Computed values

tetragonal hafnium nickel phosphide Hf4NiP (space group P4/mcc) by r2SCAN -> reflectance at 450 nm 51 %, reflectance at 550 nm 52 %, reflectance at 633 nm 54 %, reflectance at 650 nm 54 %